Task: estimate the HSE06 on r²SCAN geometries result for an H atom (neighbours Ga at 1.54 Å (which has 3 O); nearest O at 2.61 and 2.86 Å) at an O vacancy holding one H (charge -1; as H on metal; the missing O was bonded to 3 Ga; nearest metals Ga at 1.8 Å, Ga at 1.8 Å, Ga at 1.9 Å, Zn at 3.6 Å and Ga at 3.6 Å) in amorphous ternary oxide containing gallium and zinc in a mole ratio of 5 to 1 (remark: such values missed their lab check, which had only other elements; a learned potential made the glass; metals trap two of the electrons).
Answer: ²H quadrupole coupling constant C_Q 0.080 MHz and electric field gradient asymmetry parameter 0.07

Task: estimate the r2SCAN meta-GGA result for an H atom (of a hydroxyl; nearest O at 0.968 and 2.36 Å; its O has Ga at 1.83 Å (which has 4 O), Ga at 2.04 Å (5 O)) at an O vacancy holding two H (charge +2; as one H on metal and a hydroxyl; the missing O was bonded to 2 Ga and 1 Zn; nearest metals Ga at 1.7 Å, Ga at 1.9 Å, Zn at 2.3 Å, Zn at 2.7 Å and Ga at 3.4 Å) in amorphous Ga-Zn oxide (Ga:Zn = 1:1) (remark: such values missed their lab check, which had only other elements; a learned potential made the glass).
Answer: ²H quadrupole coupling constant C_Q 0.289 MHz and electric field gradient asymmetry parameter 0.08

Q: What does r2SCAN meta-GGA give for an H atom (neighbours Ga at 1.56 Å (which has 4 O); nearest O at 2.58 and 2.62 Å) at interstitial H (charge -1; as H on metal; nearest metals Ga at 1.6 Å, Zn at 2.7 Å, Ga at 3.1 Å, Ga at 3.2 Å and Zn at 3.3 Å) in amorphous In-Ga-Zn-O (In:Ga:Zn = 1:4:1) (remark: such values missed their lab check, which had only other elements; a learned potential made the glass; usually not the lowest form at this charge)?
A: The ²H quadrupole coupling constant C_Q is 0.074 MHz and the electric field gradient asymmetry parameter is 0.03.

Task: estimate the r2SCAN meta-GGA result for an H atom (neighbours Ga at 1.82 Å (which has 4 O), In at 1.88 Å (5 O); nearest O at 2.37 and 2.42 Å; H at 1.58 Å) at an O vacancy with two H 3.6 and 3.9 Å away (charge +2; as one H on metal and a hydroxyl; the missing O was bonded to 1 In and 3 Zn; the metals nearest to the vacant site are Zn at 1.7 Å, Zn at 2.2 Å, Zn at 2.2 Å, In at 2.5 Å and Zn at 3.0 Å) in amorphous In-Ga-Zn oxide (In:Ga:Zn = 2:1:3) (remark: such values missed their lab check, which had only other elements; a learned potential made the glass).
Answer: ²H quadrupole coupling constant C_Q 0.065 MHz and electric field gradient asymmetry parameter 0.28

Q: What does LAK on r²SCAN geometries give for an H atom (of a hydroxyl; nearest O at 1.000 and 1.71 Å; its O has Zn at 1.96 Å (which has 4 O), Zn at 2.18 Å (5 O), In at 2.28 Å (6 O)) at interstitial H (charge -1; as a hydroxyl; nearest metals Zn at 2.5 Å, Zn at 2.7 Å, In at 2.8 Å, Zn at 2.8 Å and In at 3.1 Å) in amorphous In-Zn oxide (In:Zn = 1:2) (remark: such values missed their lab check, which had only other elements; a learned potential made the glass; it may ionize in a larger cell; metals trap two of the electrons, and in HSE06 such forms are almost never as stable as charge +1; includes a lasting rearrangement of the glass)?
A: The ²H quadrupole coupling constant C_Q is 0.192 MHz and the electric field gradient asymmetry parameter is 0.03.

Task: estimate the r2SCAN meta-GGA result for an H atom (neighbours Ga at 1.86 Å (which has 4 O), In at 1.96 Å (5 O), In at 2.20 Å (5 O); nearest O at 2.46 and 2.52 Å) at an O vacancy holding two H (charge +2; as one H on metal and a hydroxyl; the missing O was bonded to 3 In and 1 Ga; nearest metals Ga at 2.0 Å, In at 2.1 Å, In at 2.2 Å, In at 2.4 Å and In at 3.6 Å) in amorphous ternary oxide containing indium and gallium in a mole ratio of 3 to 1 (remark: such values missed their lab check, which had only other elements; a learned potential made the glass).
Answer: ²H quadrupole coupling constant C_Q -0.025 MHz and electric field gradient asymmetry parameter 0.79

Task: estimate the LAK on r²SCAN geometries result for an H atom (neighbours Zn at 1.66 Å (which has 3 O), In at 1.85 Å (5 O); nearest O at 2.36 and 2.42 Å) at an O vacancy with one H 4.4 Å away (charge -1; as H on metal; the missing O was bonded to 2 In and 2 Zn; the metals nearest to the vacant site are In at 1.8 Å, In at 2.0 Å, Zn at 2.2 Å, Zn at 3.2 Å and In at 3.5 Å) in amorphous In-Zn oxide (In:Zn = 2:1) (remark: such values missed their lab check, which had only other elements; a learned potential made the glass; the structure isn't a minimum in HSE06; it may ionize in a larger cell; metals trap two of the electrons, and in HSE06 such forms are almost never as stable as charge +1).
Answer: ²H quadrupole coupling constant C_Q 0.052 MHz and electric field gradient asymmetry parameter 0.89

Q: What does HSE06 on r²SCAN geometries give for an H atom (neighbours Ga at 1.65 Å (which has 3 O), Zn at 1.83 Å (3 O); nearest O at 2.57 and 2.65 Å) at an O vacancy holding two H (charge +2; as one H on metal and a hydroxyl; the missing O was bonded to 2 In, 1 Ga and 1 Zn; nearest metals Zn at 1.8 Å, Ga at 1.9 Å, In at 2.8 Å, In at 2.8 Å and In at 3.2 Å) in amorphous In-Ga-Zn-O (In:Ga:Zn = 3:2:1) (remark: such values missed their lab check, which had only other elements; a learned potential made the glass)?
A: The ²H quadrupole coupling constant C_Q is 0.079 MHz and the electric field gradient asymmetry parameter is 0.11.

Q: What does LAK on r²SCAN geometries give for an H atom (neighbours Ga at 1.62 Å (which has 3 O), In at 2.08 Å (5 O); nearest O at 2.61 and 2.65 Å) at an O vacancy with one H 3.4 Å away (charge -1; as H on metal; the missing O was bonded to 2 In, 1 Ga and 1 Zn; the metals nearest to the vacant site are In at 1.5 Å, In at 1.8 Å, In at 2.6 Å, In at 2.8 Å and Ga at 3.4 Å) in amorphous In-Ga-Zn oxide (In:Ga:Zn = 2:3:1) (remark: such values missed their lab check, which had only other elements; a learned potential made the glass; metals trap two of the electrons, and in HSE06 such forms are almost never as stable as charge +1)?
A: The ²H quadrupole coupling constant C_Q is 0.081 MHz and the electric field gradient asymmetry parameter is 0.10.

Task: estimate the r2SCAN meta-GGA result for an H atom (neighbours In at 1.83 Å (which has 4 O), In at 2.09 Å (4 O); nearest O at 2.42 and 2.53 Å) at an O vacancy holding one H (charge +1; as H on metal; the missing O was bonded to 3 In and 1 Zn; nearest metals In at 2.1 Å, In at 2.2 Å, Zn at 2.2 Å, In at 2.4 Å and Ga at 2.9 Å) in amorphous In-Ga-Zn-O (In:Ga:Zn = 3:1:1) (remark: such values missed their lab check, which had only other elements; a learned potential made the glass).
Answer: ²H quadrupole coupling constant C_Q 0.040 MHz and electric field gradient asymmetry parameter 0.44

Q: What does r2SCAN meta-GGA give for an H atom (neighbours In at 1.91 Å (which has 5 O), In at 1.91 Å (3 O); nearest O at 2.46 and 2.51 Å) at an O vacancy holding two H (charge 0; as two H on metals; the missing O was bonded to 4 In; nearest metals In at 2.1 Å, In at 2.2 Å, In at 2.4 Å, In at 2.9 Å and In at 3.9 Å) in amorphous In2O3 (remark: such values missed their lab check, which had only other elements; a learned potential made the glass)?
A: The ²H quadrupole coupling constant C_Q is 0.040 MHz and the electric field gradient asymmetry parameter is 0.61.

Task: estimate the HSE06 on r²SCAN geometries result for an H atom (of a hydroxyl; nearest O at 0.997 and 1.76 Å; its O has Ga at 1.93 Å (which has 4 O), Ga at 2.03 Å (5 O), In at 2.46 Å (6 O)) at interstitial H (charge +1; as a hydroxyl; nearest metals Ga at 2.5 Å, In at 2.6 Å, Ga at 2.6 Å, Ga at 2.7 Å and In at 2.8 Å) in amorphous ternary oxide containing indium and gallium in a mole ratio of 1 to 5 (remark: such values missed their lab check, which had only other elements; a learned potential made the glass).
Answer: ²H quadrupole coupling constant C_Q 0.201 MHz and electric field gradient asymmetry parameter 0.11

Task: estimate the LAK on r²SCAN geometries result for an H atom (of a hydroxyl; nearest O at 0.970 and 2.28 Å; its O has In at 2.16 Å (which has 6 O), In at 2.19 Å (6 O), In at 2.40 Å (4 O)) at interstitial H (charge -1; as a hydroxyl; nearest metals In at 2.5 Å, In at 2.5 Å, In at 2.6 Å, In at 2.8 Å and Ga at 3.0 Å) in amorphous ternary oxide containing indium and gallium in a mole ratio of 1 to 1 (remark: such values missed their lab check, which had only other elements; a learned potential made the glass; metals trap two of the electrons, and in HSE06 such forms are almost never as stable as charge +1; includes a lasting rearrangement of the glass).
Answer: ²H quadrupole coupling constant C_Q 0.290 MHz and electric field gradient asymmetry parameter 0.01

Q: What does r2SCAN meta-GGA give for an H atom (of a hydroxyl; nearest O at 0.986 and 1.68 Å; its O has Zn at 2.18 Å (which has 5 O), In at 2.24 Å (5 O), In at 2.25 Å (5 O)) at interstitial H (charge +1; as a hydroxyl; nearest metals Zn at 2.3 Å, Zn at 2.3 Å, Zn at 2.6 Å, In at 2.6 Å and In at 2.8 Å) in amorphous ternary oxide containing indium and zinc in a mole ratio of 1 to 1 (remark: such values missed their lab check, which had only other elements; a learned potential made the glass)?
A: The ²H quadrupole coupling constant C_Q is 0.223 MHz and the electric field gradient asymmetry parameter is 0.03.

Q: What does r2SCAN meta-GGA give for an H atom (of a hydroxyl; nearest O at 0.968 and 2.11 Å; its O has In at 2.13 Å (which has 6 O), In at 2.29 Å (5 O), In at 2.36 Å (6 O)) at interstitial H (charge +1; as a hydroxyl; nearest metals In at 2.5 Å, In at 2.6 Å, In at 2.7 Å, In at 2.8 Å and In at 3.2 Å) in amorphous ternary oxide containing indium and zinc in a mole ratio of 5 to 1 (remark: such values missed their lab check, which had only other elements; a learned potential made the glass)?
A: The ²H quadrupole coupling constant C_Q is 0.291 MHz and the electric field gradient asymmetry parameter is 0.04.

Q: What does HSE06 on r²SCAN geometries give for an H atom (neighbours Zn at 1.60 Å (which has 2 O), Zn at 1.70 Å (3 O); nearest O at 2.17 and 2.61 Å) at an O vacancy with one H 2.5 Å away (charge -1; as H on metal; the missing O was bonded to 1 In and 3 Zn; the metals nearest to the vacant site are Zn at 1.5 Å, Zn at 1.7 Å, In at 2.1 Å, Zn at 2.1 Å and Zn at 3.1 Å) in amorphous ternary oxide containing indium and zinc in a mole ratio of 1 to 3 (remark: such values missed their lab check, which had only other elements; a learned potential made the glass; it may ionize in a larger cell; metals trap two of the electrons, and in HSE06 such forms are almost never as stable as charge +1)?
A: The ²H quadrupole coupling constant C_Q is 0.066 MHz and the electric field gradient asymmetry parameter is 0.44.